formula	symmetry	case	functional	remark	result
AlIn2Sb3(11-20) slab	No. 156	6.8-Å-thick slab	PBEsol	-	mean nearest-neighbour (NN) spacing 2.744 angstrom; film thickness (nucleus to nucleus) 5.206 angstrom; shortest interatomic contact 2.647 angstrom
AlGaNP(11-20) slab	No. 160	5.3-Å-thick slab	PBE	-	mean nearest-neighbour (NN) spacing 1.989 angstrom; film thickness (nucleus to nucleus) 4.344 angstrom; shortest interatomic contact 1.811 angstrom
FeB	-	(001)-oriented slab, approximately 7 Å thick, with Al on the outermost B sites	PBE	-	mean nearest-neighbour (NN) spacing 2.044 angstrom; height difference Δz between the highest and lowest atoms 7.383 angstrom; distance from a substituted site to the nearest host atom in the film 2.341 angstrom
InSb2Se4Br	No. 12	free-standing 2D crystal, N = 2 layers	PBE+D3(BJ)	-	mean nearest-neighbour (NN) spacing 2.691 angstrom; height difference Δz between the highest and lowest atoms 10.14 angstrom; average interlayer distance d 5.854 angstrom
Cd3S2Se	P3m1	(11-20) surface, 8.5 Å film	PBE	-	mean nearest-neighbour (NN) spacing 2.525 angstrom; film thickness (nucleus to nucleus) 7.051 angstrom; shortest interatomic contact 2.484 angstrom
GeSc2Te4(100) slab	No. 119	5.9-Å-thick slab	PBE	-	mean nearest-neighbour (NN) spacing 2.783 angstrom; film thickness (nucleus to nucleus) 3.758 angstrom; shortest interatomic contact 2.752 angstrom
ilmenite-type SnZnO3(0001) slab	No. 148	14.3-Å-thick slab	PBE	-	mean nearest-neighbour (NN) spacing 2.016 angstrom; film thickness (nucleus to nucleus) 12.20 angstrom; shortest interatomic contact 1.909 angstrom
RbF(001) slab	No. 225	10.9-Å-thick slab	LDA	-	mean nearest-neighbour (NN) spacing 2.695 angstrom; film thickness (nucleus to nucleus) 8.207 angstrom; shortest interatomic contact 2.689 angstrom
TaSSe	No. 186	free-standing 2D crystal, N = 2 layers	PBE+D3(BJ)	-	mean nearest-neighbour (NN) spacing 2.512 angstrom; height difference Δz between the highest and lowest atoms 9.453 angstrom; average interlayer distance d 6.205 angstrom
WTa	-	(010)-oriented slab, thickness ≈ 9 Å, indexed as {110} in the underlying cubic cell, Ti substituted for the outermost Ta	PBE	-	mean nearest-neighbour (NN) spacing 2.706 angstrom; height difference Δz between the highest and lowest atoms 6.833 angstrom; distance from a substituted site to the nearest host atom in the film 2.769 angstrom
ZnSiO3(100) slab	No. 12	17.8-Å-thick slab	PBE	-	mean nearest-neighbour (NN) spacing 1.812 angstrom; film thickness (nucleus to nucleus) 17.13 angstrom; shortest interatomic contact 1.660 angstrom
NiFeAs4(11-20) slab	No. 166	8.2-Å-thick slab	PBEsol	doubtful	mean nearest-neighbour (NN) spacing 2.367 angstrom; film thickness (nucleus to nucleus) 6.166 angstrom; shortest interatomic contact 2.282 angstrom
B1 InN(001) slab	-	18.6-Å-thick slab	r2SCAN	-	mean nearest-neighbour (NN) spacing 2.323 angstrom; film thickness (nucleus to nucleus) 16.31 angstrom; shortest interatomic contact 2.311 angstrom
CaKCO3F(11-20) slab	No. 187	7.6-Å-thick slab	PBEsol	-	mean nearest-neighbour (NN) spacing 1.764 angstrom; film thickness (nucleus to nucleus) 7.188 angstrom; shortest interatomic contact 1.267 angstrom
YSc4N5	I4/m	(110) surface, 10.2 Å film	PBEsol	-	mean nearest-neighbour (NN) spacing 2.111 angstrom; film thickness (nucleus to nucleus) 9.078 angstrom; shortest interatomic contact 1.983 angstrom
AlRu2Ta(110) slab	No. 123	4.4-Å-thick slab	PBEsol	-	mean nearest-neighbour (NN) spacing 2.557 angstrom; film thickness (nucleus to nucleus) 2.324 angstrom; shortest interatomic contact 2.543 angstrom
ZrO2	-	(100) film, about 7 Å thick, with S for the outermost O	PBEsol	-	mean nearest-neighbour (NN) spacing 2.175 angstrom; height difference Δz between the highest and lowest atoms 7.373 angstrom; distance from a substituted site to the nearest host atom in the film 2.539 angstrom
AlMg(10-10) slab	No. 166	10.5-Å-thick slab	PBEsol	-	mean nearest-neighbour (NN) spacing 2.838 angstrom; film thickness (nucleus to nucleus) 9.347 angstrom; shortest interatomic contact 2.742 angstrom
NaCl-type HfC(110) slab	-	8.1-Å-thick slab	LDA	-	mean nearest-neighbour (NN) spacing 2.217 angstrom; film thickness (nucleus to nucleus) 6.362 angstrom; shortest interatomic contact 2.161 angstrom
rock-salt PbTe(001) slab	-	19.3-Å-thick slab	r2SCAN	-	mean nearest-neighbour (NN) spacing 3.107 angstrom; film thickness (nucleus to nucleus) 16.39 angstrom; shortest interatomic contact 3.058 angstrom
Mo6W(110) slab	No. 12	8.7-Å-thick slab	PBE	-	mean nearest-neighbour (NN) spacing 2.609 angstrom; film thickness (nucleus to nucleus) 7.649 angstrom; shortest interatomic contact 2.519 angstrom
TiCr2S4(001) slab	No. 12	5.3-Å-thick slab	PBEsol	-	mean nearest-neighbour (NN) spacing 2.313 angstrom; film thickness (nucleus to nucleus) 2.968 angstrom; shortest interatomic contact 2.230 angstrom
IrTiSi2(001) slab	No. 11	18.1-Å-thick slab	r2SCAN	-	mean nearest-neighbour (NN) spacing 2.421 angstrom; film thickness (nucleus to nucleus) 17.37 angstrom; shortest interatomic contact 2.365 angstrom
Zr3Ga2	P4/mbm	(100) surface, 3.6 Å film	PBEsol	-	mean nearest-neighbour (NN) spacing 2.779 angstrom; film thickness (nucleus to nucleus) 2.175 angstrom; shortest interatomic contact 2.673 angstrom
rock-salt CsCl(110) slab	No. 225	7.3-Å-thick slab	PBEsol	-	mean nearest-neighbour (NN) spacing 3.377 angstrom; film thickness (nucleus to nucleus) 4.682 angstrom; shortest interatomic contact 3.376 angstrom
TiAs2(010) slab	No. 58	9.8-Å-thick slab	PBEsol	-	mean nearest-neighbour (NN) spacing 2.537 angstrom; film thickness (nucleus to nucleus) 9.047 angstrom; shortest interatomic contact 2.469 angstrom
In2Au(100) slab	No. 129	5.3-Å-thick slab	PBE	-	mean nearest-neighbour (NN) spacing 2.961 angstrom; film thickness (nucleus to nucleus) 3.947 angstrom; shortest interatomic contact 2.825 angstrom
NbAs2(110) slab	No. 12	9.3-Å-thick slab	PBEsol	-	mean nearest-neighbour (NN) spacing 2.582 angstrom; film thickness (nucleus to nucleus) 8.432 angstrom; shortest interatomic contact 2.435 angstrom
GaCr2C MAX phase(11-20) slab	No. 194	7.1-Å-thick slab	PBEsol	doubtful	mean nearest-neighbour (NN) spacing 2.055 angstrom; film thickness (nucleus to nucleus) 5.848 angstrom; shortest interatomic contact 1.856 angstrom
ZrHfO4(010) slab	No. 11	7.2-Å-thick slab	PBE	-	mean nearest-neighbour (NN) spacing 2.023 angstrom; film thickness (nucleus to nucleus) 5.701 angstrom; shortest interatomic contact 2.005 angstrom
WZrC(11-20) slab	No. 156	6.3-Å-thick slab	PBE	-	mean nearest-neighbour (NN) spacing 2.105 angstrom; film thickness (nucleus to nucleus) 4.920 angstrom; shortest interatomic contact 1.993 angstrom
RuP	-	(100)-oriented slab, approximately 8 Å thick, with As on the outermost P sites	PBEsol	-	mean nearest-neighbour (NN) spacing 2.357 angstrom; height difference Δz between the highest and lowest atoms 7.823 angstrom; distance from a substituted site to the nearest host atom in the film 2.448 angstrom